## Al2S2ClBr in Cm, Te substituting for S (site 2 of 2), 1 in 12
r2SCAN+rVV10 results
substitutional energy: 1.50 eV

## GeS2 in P42/nmc, Cd substituting for Ge, 1 in 8
MACE-MPA-0+D3(BJ) (machine-learned potential) results
substitutional energy: 1.53 eV

## Mg4IrPtAl2 in P-6m2, Ag substituting for Pt, 1 in 4
DFT (PBEsol) results
remark: doubtful
substitutional energy: 2.06 eV

## In2Hf in P4/mmm, No. 123, Sn-for-In substitution, 1 out of 16
HSE06 hybrid DFT results
substitutional energy: -0.38 eV

## tricalcium divanadate in C2/m, No. 12, Sn-for-vanadium substitution, 1 out of 8
WC results
remark: doubtful: it includes the strain energy of another functional's geometry
substitutional energy: 7.48 eV

## ordered Cd0.375Hg0.625Se in Pm, No. 6, Bi-for-Cd substitution (site 1 of 3), 1 out of 6
HSE06 hybrid DFT results
substitutional energy: 2.06 eV

## ordered In0.125Ga0.875P in Amm2, No. 38, Se-for-P substitution (site 3 of 4), 1 out of 16
DFT-LDA results
remark: doubtful: it includes the strain energy of another functional's geometry
substitutional energy: 0.65 eV

## Be2CsI5 in C2, No. 5, Te-for-I substitution (site 1 of 3), 1 out of 20
r2SCAN meta-GGA results
substitutional energy: 1.90 eV